- (11-20) BaSbAsO6 surface (space group P312, #149), 7.7 Å film: DFT-PBEsol surface energy 0.9 J/m2
- CuSr (space group Pnma, #62), neutral boron in an interstitial position, 32-atom cell: DFT-r2SCAN largest shift of a host atom 0.518 Å
- CaRuPtSi2 (space group I-4m2), Ga substituting for Si, 1 in 10: DFT-PBEsol density of states within about 0.4 eV of the Fermi level 0.368 states/eV per atom
- W2Nb2S5Se3 (space group Pm, #6), phosphorus incorporated on the sulfur sublattice (site 2 of 5), 1 in 10: GFN1-xTB (tight binding) density of states within about 0.4 eV of the Fermi level 0.768 states/eV per atom
- (1 0 0) Mo2WNb3 surface (space group Cmmm, #65), 6.8 Å film: DFT-HSE06 (remark: doubtful: it includes the strain energy of another functional's geometry) surface energy 3.1 J/m2
- y-yttrium disilicate, boron incorporated on the silicon sublattice (site 1 of 2), 1 in 8: DFT-r2SCAN calculated widest gap near the Fermi level 4.857 eV, calculated gap between filled and empty levels 1.039 eV
- ZrHf2NaO6 (space group Cm, #8): SevenNet-0 (machine-learned potential) elastic Debye temperature 358.4 K
- ordered GaP0.6As0.4 (space group Imm2, #44), neutral gallium vacancy (next to 3 As and 1 P), 50-atom cell, from the pure elements: PBEsol+D3 (remark: doubtful: it includes the strain energy of another functional's geometry) formation energy 3.4 eV
- CaIrSn (space group P31m), neutral Ir vacancy (next to 6 Ca and 3 Sn), 27-atom cell: BEEF-vdW density of states within about 0.4 eV of the Fermi level 0.499 states/eV per atom
- Sn2Pd3Ca2 (space group R3m, #160): DFT-PBEsol formation energy -0.7 eV/atom
- (1 0 0) HgFr2F2Cl2 surface (space group I4/mmm, #139), 9.9 Å film: r²SCAN+D3(BJ)-ATM ionization potential 5.6 eV
- Fe5O8 (space group C2/m), (100) surface, 14.3 Å film: DFT-HSE06 (remark: doubtful: the run may have ended in a false, metastable or unconverged electronic or spin state) magnetic moment 1.3 μB/atom
- Nb10Ga3Sn3 (space group P1), neutral Ga vacancy (next to 2 Ga and 8 Nb), 32-atom cell, from the pure elements: DFT-HSE06 (remark: doubtful: it includes the strain energy of another functional's geometry) formation energy 3.5 eV
- PtRuP, (110) surface slab, about 8 Å thick, with Au for the outermost Pt: DFT-r2SCAN work function 4.7 eV
- PtSnTi2S8 (space group P3m1, #156), neutral titanium vacancy (site 2 of 2), 36-atom cell: r²SCAN0 calculated widest gap near the Fermi level 1.940 eV, calculated gap between filled and empty levels 1.940 eV
- aluminum chloride (space group R-3, #148), two-dimensional (2D) nanosheet, 1 layer: r²SCAN+rVV10 calculated smallest direct gap 6.295 eV